At the GGA-PBEsol level, HfSi5C6 (R3) shows a m_h* (harmonic average over directions) of 1.046 m0, a G_Hill of 124.8 GPa, an E_Hill of 310.3 GPa, an elastic modulus C11 of 392.4 GPa and an elastic modulus C12 of 154.8 GPa. At the r2SCAN+D3(BJ) level, tetragonal RbScF₂BrCl (I4/mmm) shows a m_h* (harmonic average over directions) of 1.556 m0, a highest Γ-point phonon frequency of the simulation cell of 575.9 cm^-1 and an enthalpy of mixing ΔH_mix from the P4/mmm end members RbScF₂Cl₂ and RbScF₂Br₂ of 5.385 meV/atom. At the r2SCAN meta-GGA level, monoclinic Cs₃LaLu₂S₆ (Cm) (remark: doubtful) shows a m_h* (harmonic average over directions) of 0.827 m0. At the HSEsol level, tetragonal CsLiMnTe₂ (I4̄m2) (remark: not the ground state) shows a m_h* (harmonic average over directions) of 0.545 m0, a G_Hill of 13.32 GPa, an E_Hill of 33.00 GPa, an elastic modulus C11 of 46.27 GPa, an elastic modulus C12 of 8.93 GPa and an elastic modulus C13 of 12.76 GPa. At the r2SCAN meta-GGA level, monoclinic Mg₂Hg₂Te₃Se (Cm) shows a m_h* (harmonic average over directions) of 0.281 m0, a highest Γ-point phonon frequency of the simulation cell of 286.8 cm^-1 and an enthalpy of mixing ΔH_mix from the Cm end members MgHgSe₂ and MgHgTe₂ of -10.05 meV/atom. At the optB88-vdW level, LiTaTe2 (P63/mmc) shows a m_h* (harmonic average over directions) of 0.900 m0. According to DFT-LDA, B6P (R-3m) (at 10 GPa) has a m_h* (harmonic average over directions) of 0.764 m0. At the AM05 level, CdZn3Si2O8 (R-3m) shows a m_h* (harmonic average over directions) of 1.111 m0. At the r2SCAN meta-GGA level, monoclinic InGa₂AlAsSb₃ (Cm) shows a m_h* (harmonic average over directions) of 0.097 m0, a highest Γ-point phonon frequency of the simulation cell of 335.7 cm^-1 and an enthalpy of mixing ΔH_mix from the Cm end members Ga₃AlAsSb₃ and In₃AlAsSb₃ of -11.77 meV/atom. At the DFT-LDA level, Zn3S2Te (I-4m2) (remark: doubtful) shows a m_h* (harmonic average over directions) of 0.267 m0. According to HSE06 hybrid DFT, tetragonal ordered PbS₀.₅Se₀.₅ (I4̄2d) (remark: doubtful) has a m_h* (harmonic average over directions) of 0.565 m0. At the DFT-LDA level, trigonal ordered In₀.₃₇₅Ga₀.₆₂₅P (P3m1) shows a m_h* (harmonic average over directions) of 0.233 m0. At the TASK level, monoclinic Mg₃PI₃ (Pm) (remark: doubtful) shows a m_h* (harmonic average over directions) of 0.825 m0. According to MS2, monoclinic PbZn₂SeTe₂ (Cm) has a m_h* (harmonic average over directions) of 0.402 m0. According to TASK, orthorhombic IrAlS (Pmn2₁) has a m_h* (harmonic average over directions) of 0.499 m0. At the GGA-PBEsol level, rhombohedral CsNa₂Sb (R3̄m) shows a m_h* (harmonic average over directions) of 0.206 m0, a G_Hill of 9.10 GPa, an E_Hill of 21.31 GPa, an elastic modulus C11 of 42.18 GPa and an elastic modulus C12 of 9.82 GPa.